Within DFT (r2SCAN), Li_W substitutional defect in amorphous W₃₆Si₁₄N₅₀ (sample mean, one value per site) (remark: not checked against measurements; a learned potential made the glass; the glass settled further at some sites; sites were chosen for an easy hop of the host's atom) is found to have a migration barrier into a neighboring W vacancy of 0.36 eV.

Within RPBE ΔSCF on r2SCAN+rVV10 geometries, a C atom (bonded to 3 H and Cl) of intact adsorbed CH3Cl on bare Cu(111) (coverage 1.14 per nm²) (remark: not checked against measurements) is found to have a ΔBE(C 1s) vs. C bonded to 3 H and Cl in CH₃Cl(g) (adsorbate-free surface work function added) of -2.12 eV.

oxygen interstitial close to the amorphous HfO₂/amorphous InGa₃Zn₂O₈ interface (in a-InGa₃Zn₂O₈ 1.0 Å from interface 2, nearest neighbours 1 Hf + 1 In + 2 O when q = +2, 2 Hf + 1 In when q = -2) was studied in TASK (remark: one site in one model; the glass itself may hold the carrier; the same calculation in HSE06 missed its lab check), where its +1/0 trap level above the valence band edge of amorphous InGa₃Zn₂O₈ equals 0.29 eV.

Vanadium replacing Si neighboring a C self-interstitial in 4H-silicon carbide (4H polytype, charge +2, spin 1/2, on the quasi-cubic site of Si, about Cs symmetry, nucleus: Si with 4 C at 1.87 to 1.90 Å, 4.09 Å from the atom with the most spin, mean of 2 alike) was studied in hybrid DFT (HSE06) (remark: the isotropic part lacks core polarization), where its ²⁹Si HFC Axx (principal value of smallest magnitude) equals -8.61 MHz, its middle principal silicon-29 HFC value by magnitude equals -8.80 MHz and its ²⁹Si principal hyperfine coupling constant of largest magnitude equals -15.4 MHz.

perovskite BaTiO3 with 2 N for O and 1 O vacancy in 8 formula units (lowest arrangement found, stress-free, space group P1, pseudocubic axes a ≤ b ≤ c, single domain at 0 K and fixed strain) was studied in DFT (PBEsol) (remark: the same calculation in r2SCAN+rVV10 missed its lab check; functionals disagree over twofold along one direction; the cell is polar, so this may be a frozen ferroelectric's response), where its lowest principal static k-value equals 32.4, its middle eigenvalue of the static dielectric tensor equals 49.5 and its static dielectric constant εs (largest principal component) equals 271.

the reaction Ti(CH3CH(CH3)O)4* → Ti(CH3CH(CH3)O)3* + CH3CH(CH3)O* on Si-terminated C54-TiSi2(111) precovered with 7.7 CH3 per nm² (slab cell with a surface area of 1.82 nm²) was studied in r2SCAN+rVV10//rev-vdW-DF2 (remark: the same calculation in rev-vdW-DF2 missed its lab check on clean surfaces' barriers; the surface itself rearranges; the layer rearranges into a higher form than its reference, and a lower one may exist; a lower path, on which other bonds change too, may exist), where its Ea,app (from the gas-phase reactant) equals 1.95 eV.

Within DFT (r2SCAN), the P interstitial in tungsten disilicide (space group I4/mmm) (phosphorus in its most stable position, adjacent to 4 Si and 3 W, with off-site displacement of host Si) is found to have a lowest of the three local vibrational mode energies of P (host atoms fixed) of 44 meV, a P vibrational energy ħω (middle of three modes, frozen host lattice) of 50 meV and a highest vibrational mode energy ħω of P (host atoms fixed) of 64 meV.

Within r2SCAN ΔSCF on HSE06 geometries, a Ga atom (bonded to 4 O at 1.80 to 1.91 Å; 4.6 Å from the defect's centre; 4.5 Å into the amorphous InGaZnO4 from the interface) at an O vacancy with added H (charge +3; 1.6 Å into the amorphous InGaZnO4 from the interface) in a stack of amorphous Al2O3 on amorphous InGaZnO4 (remark: atoms' shifts narrowly missed their lab check; one small model of the interface; includes a wider rearrangement of the stack; an unsure alignment; atoms move off their sites; the passivant doesn't stay bonded at the defect) is found to have a Ga 2p binding energy shift relative to the average inside the defect-free amorphous InGaZnO₄ of 0.83 eV.

Within hybrid DFT (HSE06), Hf replacing Si neighboring P replacing Si in beta-silicon nitride (space group P6₃/m) (most stable geometry for each charge state) (remark: not checked against measurements) is found to have a relaxation volume in charge state -3 with the Fermi level at the valence band maximum of 14.8 Å^3, a V_rel (q = -3, EF = CBM) of 8.2 Å^3, a linear strain dependence of the formation energy under in-plane biaxial tension on (001), defect charge -3, Fermi level pinned at the valence band edge of -529 meV/%, a dE_f/dε for uniaxial stress ∥ [100] (ε > 0 in tension, q = -3, EF = E_VBM, min. over orientations) of -232 meV/% and a maximum strain derivative of the defect formation energy over orientations, uniaxial tension along [100], charge state -3, Fermi level at the VBM of -71 meV/%.

An O vacancy holding one H (charge 0; as H on metal; the missing O was bonded to 2 Ga and 1 Zn; nearest metals Ga at 2.0 Å, Zn at 2.0 Å, Ga at 2.1 Å, Ga at 3.4 Å and Zn at 3.9 Å) in amorphous InGaZnO_x (In/Ga/Zn molar ratio 1/3/2) was studied in LAK on r2SCAN geometries (remark: not checked against measurements; a learned potential made the glass; this form is never the stable one in HSE06), where its second-moment width √M2 of the full In, Ga and H ESR hyperfine envelope equals 163.3 mT, its residual In, Ga and H hyperfine-induced ESR width without the dominant nucleus (SD of the full spectrum about its centre) equals 18.4 mT and its normalized participation ratio of the spin density (~170-atom cell) equals 0.019.

Within transition-state theory on RPBE with PBEsol's prefactor, Bi/Pd(111) (single adatom, B step, triangular microfacet) (remark: the same calculation in r2SCAN+rVV10 missed its lab check on barriers; the slab's magnetism may be an artefact) is found to have a k_terrace per path for hopping (T = 25 °C) of 2.8e+10 s⁻¹ and a k_terrace per path for hopping (T = 100 °C) of 6.3e+10 s⁻¹.

A surface Si atom (bonded to 3 Si, and to C of the adsorbate; 1.1 Å below the adsorbate-free surface's top heavy atom; one of 2 alike) beside reacted InMe3 (split into CH3In (on Si) and 2 × CH3 (on Si)) on bare Si(111), with adatoms and rest atoms (2×2) (coverage 0.65 per nm²) was studied in r2SCAN on r2SCAN+rVV10 geometries (remark: the real surface's full reconstruction is left out; other products may be lower), where its Bader effective charge of silicon in the ground state equals 0.81 e, its final-state partial charge on Si from Bader analysis, including the charge of the core hole equals -0.66 e and its spread of the Si 2p3/2 initial-state shifts across like atoms (highest minus lowest) equals 0.08 eV.